Simulation summary

Formula & Functional & Remark & Result \\
\hline
tetragonal CoPt(101)/trigonal Rb$_2$PtC$_2$(11$\bar{2}$0), fit 2 & r²SCAN+rVV10 & - & minimum atom–atom distance between film and substrate 2.43 Å; interfacial dipole energy 2.85 eV \\
film of Rh$_2$Ge on InP(110) & r²SCAN with HSE06 band edges & this method failed a lab check: a barrier's change between two contacts on one III–V crystal; this method failed a lab check: a barrier's change between two nitrides or other such compounds on Si or Ge & electron Schottky barrier 0.351 eV; hole Schottky barrier 0.985 eV \\